Computed values

Calculations on SrBiO₂Br in Cmcm, No. 63 with DFT (r2SCAN) yield a relative change in cell parameter a (%) for a relative volume change of 1% of 0.20, a percent change in lattice parameter b per 1% change in volume of 0.67 and a percent change in lattice parameter c per 1% change in volume of 0.13.
Calculations on triple perovskite Ba₃NiNb₂O₉ with r2SCAN+U yield a relative change in cell parameter a (%) for a relative volume change of 1% of 0.34 and a percent change in lattice parameter c per 1% change in volume of 0.33.
With DFT (r2SCAN), we obtain for La₂ZrS₅ in Pnma, No. 62 a relative change in cell parameter a (%) for a relative volume change of 1% of 0.54, a percent change in lattice parameter b per 1% change in volume of 0.05 and a percent change in lattice parameter c per 1% change in volume of 0.40.
Calculations on BaSrNF in R3m, No. 160 with DFT (r2SCAN) yield a relative change in cell parameter a (%) for a relative volume change of 1% of 0.30 and a percent change in lattice parameter c per 1% change in volume of 0.40.
Calculations on LaAg₂Si₂ in I4/mmm, No. 139 with DFT (r2SCAN) yield a relative change in cell parameter a (%) for a relative volume change of 1% of 0.35 and a percent change in lattice parameter c per 1% change in volume of 0.30.
With DFT (r2SCAN), we obtain for Ag2MgSiS4 in I-42m a relative change in cell parameter a (%) for a relative volume change of 1% of 0.34 and a percent change in lattice parameter c per 1% change in volume of 0.33.
With r2SCAN+rVV10, we obtain for MgZnTeSe in R3m a relative change in cell parameter a (%) for a relative volume change of 1% of 0.32 and a percent change in lattice parameter c per 1% change in volume of 0.36.
Calculations on L10 MnGa in P4/mmm, No. 123 with DFT (r2SCAN) yield a relative change in cell parameter a (%) for a relative volume change of 1% of 0.31 and a percent change in lattice parameter c per 1% change in volume of 0.38.
Calculations on Cu₂InAlTe₄ in I4̄, No. 82 with r2SCAN+rVV10 yield a relative change in cell parameter a (%) for a relative volume change of 1% of 0.33 and a percent change in lattice parameter c per 1% change in volume of 0.33.
Calculations on FeB₂ in Pnma, No. 62 with DFT (r2SCAN) yield a relative change in cell parameter a (%) for a relative volume change of 1% of 0.34, a percent change in lattice parameter b per 1% change in volume of 0.27 and a percent change in lattice parameter c per 1% change in volume of 0.38.
With r2SCAN+rVV10, we obtain for NbV₃O₁₀ in P4̄m2, No. 115 a relative change in cell parameter a (%) for a relative volume change of 1% of 0.03 and a percent change in lattice parameter c per 1% change in volume of 0.94.
With DFT (r2SCAN), we obtain for BaSr₂RhO₅ in Immm, No. 71 a relative change in cell parameter a (%) for a relative volume change of 1% of 0.28, a percent change in lattice parameter b per 1% change in volume of 0.40 and a percent change in lattice parameter c per 1% change in volume of 0.32.
With DFT (r2SCAN), we obtain for BaSr₂MgSi₂O₈ in P3̄m1, No. 164 a relative change in cell parameter a (%) for a relative volume change of 1% of 0.36 and a percent change in lattice parameter c per 1% change in volume of 0.28.
With DFT (r2SCAN), we obtain for NdZnSbO in P4/nmm a relative change in cell parameter a (%) for a relative volume change of 1% of 0.25 and a percent change in lattice parameter c per 1% change in volume of 0.50.
With DFT (r2SCAN), we obtain for LaPt₂SnSi in P4/nmm, No. 129 a relative change in cell parameter a (%) for a relative volume change of 1% of 0.42 and a percent change in lattice parameter c per 1% change in volume of 0.16.
With DFT (r2SCAN), we obtain for VS in P6₃/mmc, No. 194 a relative change in cell parameter a (%) for a relative volume change of 1% of 0.40 and a percent change in lattice parameter c per 1% change in volume of 0.20.
With DFT (r2SCAN), we obtain for PdAs2O6 in P-31m a relative change in cell parameter a (%) for a relative volume change of 1% of 0.18 and a percent change in lattice parameter c per 1% change in volume of 0.63.
With DFT (r2SCAN), we obtain for YSiO in R-3m a relative change in cell parameter a (%) for a relative volume change of 1% of 0.30 and a percent change in lattice parameter c per 1% change in volume of 0.40.
Calculations on orthorhombic perovskite LaTmO₃ with DFT (r2SCAN) yield a relative change in cell parameter a (%) for a relative volume change of 1% of 0.28, a percent change in lattice parameter b per 1% change in volume of 0.43 and a percent change in lattice parameter c per 1% change in volume of 0.29.
With DFT (r2SCAN), we obtain for Sm(SeO₃)Cl in Pnma, No. 62 a relative change in cell parameter a (%) for a relative volume change of 1% of 0.96, a percent change in lattice parameter b per 1% change in volume of 0.13 and a percent change in lattice parameter c per 1% change in volume of -0.09.
Calculations on BaCa(CO₃)₂ in P2₁/m, No. 11 with DFT (r2SCAN) yield a relative change in cell parameter a (%) for a relative volume change of 1% of 0.27, a percent change in lattice parameter b per 1% change in volume of 0.13 and a percent change in lattice parameter c per 1% change in volume of 0.53.
With DFT (r2SCAN), we obtain for monoclinic SiP₂O₇ a relative change in cell parameter a (%) for a relative volume change of 1% of 0.37, a percent change in lattice parameter b per 1% change in volume of 0.31 and a percent change in lattice parameter c per 1% change in volume of 0.33.
Calculations on Sr₅Ag₂O₈ in I4/mmm, No. 139 with DFT (r2SCAN) yield a relative change in cell parameter a (%) for a relative volume change of 1% of 0.30 and a percent change in lattice parameter c per 1% change in volume of 0.39.
Calculations on orthorhombic GeSe with r2SCAN+rVV10 yield a relative change in cell parameter a (%) for a relative volume change of 1% of 0.43, a percent change in lattice parameter b per 1% change in volume of 0.01 and a percent change in lattice parameter c per 1% change in volume of 0.56.
With DFT (r2SCAN), we obtain for Sr3Ga3Ge2NbO14 in P321 a relative change in cell parameter a (%) for a relative volume change of 1% of 0.39 and a percent change in lattice parameter c per 1% change in volume of 0.22.
With r2SCAN+U, we obtain for BiMn₂O₂(PO₄) in Pnma, No. 62 a relative change in cell parameter a (%) for a relative volume change of 1% of 0.63, a percent change in lattice parameter b per 1% change in volume of 0.19 and a percent change in lattice parameter c per 1% change in volume of 0.19.
With DFT (r2SCAN), we obtain for SrCuSn₂ in Cmcm, No. 63 a relative change in cell parameter a (%) for a relative volume change of 1% of 0.48, a percent change in lattice parameter b per 1% change in volume of 0.25 and a percent change in lattice parameter c per 1% change in volume of 0.27.
Calculations on CaZn₂P₂ in P3̄m1, No. 164 with DFT (r2SCAN) yield a relative change in cell parameter a (%) for a relative volume change of 1% of 0.30 and a percent change in lattice parameter c per 1% change in volume of 0.39.
With DFT (r2SCAN), we obtain for SrGaSn in P6₃/mmc, No. 194 a relative change in cell parameter a (%) for a relative volume change of 1% of 0.21 and a percent change in lattice parameter c per 1% change in volume of 0.58.
With DFT (r2SCAN), we obtain for NiAs-type RhTe a relative change in cell parameter a (%) for a relative volume change of 1% of 0.34 and a percent change in lattice parameter c per 1% change in volume of 0.31.
Calculations on PrPt₃B in P4mm, No. 99 with DFT (r2SCAN) yield a relative change in cell parameter a (%) for a relative volume change of 1% of 0.32 and a percent change in lattice parameter c per 1% change in volume of 0.36.
Calculations on LaAu₂Si₂ in I4/mmm, No. 139 with DFT (r2SCAN) yield a relative change in cell parameter a (%) for a relative volume change of 1% of 0.39 and a percent change in lattice parameter c per 1% change in volume of 0.23.